First-principles data

Task: estimate the r2SCANh result for AgAuGa2Se4 [I-4] (uniaxially strained by +0.75% along [100]).
Answer: calculated direct gap E_g,dir 0.759 eV

Task: estimate the HSE06 result for Cu2CdGeS3Te [Cm].
Answer: calculated direct gap E_g,dir 1.306 eV

Task: estimate the PBEsol result for RaSnCl6 [R-3].
Answer: calculated direct gap E_g,dir 2.651 eV

Task: estimate the HSE03 result for Ba2Ca2AsBiS [I4mm] (using the Ba2Ca2SbBiS cell parameters).
Answer: calculated direct gap E_g,dir 0.944 eV

Task: estimate the HSE06 result for RbKH2S2O6 [P1] (+3% uniaxial strain along [001], other dimensions held).
Answer: calculated direct gap E_g,dir 6.489 eV, E(ε) − E(0) 0.420 meV atom⁻¹ and uniaxial stress (tension positive) 0.680 GPa

Q: What does DD-r2SCANH give for PAt3 [R-3] (on the lattice of AsAt3)?
A: The calculated direct gap E_g,dir is 2.018 eV.

Q: What does HSE06+D3(BJ) give for HgN6 [P21/c] (-1.5% (100) biaxial strain)?
A: The calculated direct gap E_g,dir is 3.711 eV.

Q: What does HSE06@PBE give for SnClI [Pnma] (ε = +1% along [010], all other strain components zero)?
A: The calculated direct gap E_g,dir is 3.117 eV.

Q: What does DD-r2SCANH give for C9H3Cl2NO2S [C2/c] (at a pressure of 4.5 GPa)?
A: The calculated direct gap E_g,dir is 4.653 eV.

Q: What does DSH give for C6H5BrN2 [P-1] (at a pressure of 4 GPa)?
A: The calculated direct gap E_g,dir is 4.000 eV.

Task: estimate the HSE12s result for Mg3BN3 [P4/mmm] (uniaxially strained by +1% along [001]).
Answer: calculated direct gap E_g,dir 1.726 eV

Q: What does HSE06 give for Ba2CdO3 [I4/mmm] (on the lattice of Sr2CdO3)?
A: The calculated direct gap E_g,dir is 3.897 eV.

Task: estimate the DD-RSH-CAM result for CClP [I4mm].
Answer: calculated direct gap E_g,dir 6.797 eV

Q: What does PBEsol give for Mg3Cd2ZnSe6 [P-4m2]?
A: The calculated direct gap E_g,dir is 1.506 eV.

Q: What does HSE06 give for GaIn5As3Sb3 [Pmm2]?
A: The calculated direct gap E_g,dir is 0.200 eV.

Task: estimate the PBE0 result for In3GaPAs3 [P3m1] (+1.5% (0001) biaxial strain).
Answer: calculated direct gap E_g,dir 1.079 eV